Calculated properties

With GGA-PBEsol, we obtain for cubic MgIrCoAl [F-43m, cubic] a single-crystal elastic constant C44 of 114.4 GPa, a VRH Poisson's ratio of 0.267, a longitudinal wave velocity of the polycrystalline aggregate of 5.610 km/s, a S-wave velocity of the polycrystalline material of 3.162 km/s and a Debye temperature from elastic constants of 444.6 K.
Calculations on trigonal PtNi2Cu3 [P3m1, trigonal] with EAM (force field) yield a single-crystal elastic constant C44 of 47.69 GPa, a VRH Poisson's ratio of 0.337, a longitudinal wave velocity of the polycrystalline aggregate of 4.321 km/s, a S-wave velocity of the polycrystalline material of 2.140 km/s and a Debye temperature from elastic constants of 312.9 K.